Computed values

| Formula | Symmetry | System | Method | Remark | max. atomic spin moment ms [μB] |
|---|---|---|---|---|---|
| Cr3AgO8 | P-1, #2 | - | r2SCAN+rVV10 | - | 2.402 |
| Ac2ZnMnO6 | C2/m, #12 | - | DFT (PBEsol) | - | 2.490 |
| NaTl3Cu4Te2O12 | C2/m | - | r2SCAN meta-GGA | not the ground state | 0.659 |
| LaFAt2 | R3m, #160 | substitutional tellurium impurity at the astatine site (site 1 of 2), 1 in 14 | DD-r2SCANH | doubtful: differences from other cells or methods may come from unequal k-meshes, smearings or other settings | 0.517 |
| thortveitite-type Mn2As2O7 | - | - | DFT (PBEsol) | not the ground state; doubtful: the result may have an error that comes from the set-up or the analysis | 4.253 |
| VPd3 | Pm-3m, #221 | - | DFT-LDA | - | 1.141 |
| (010) NiWO4 surface | P21/c, #14 | 7.0 Å film | HSE06 hybrid DFT | - | 1.723 |
| UNI | - | two-dimensional (2D) nanosheet | r2SCAN meta-GGA | - | 1.627 |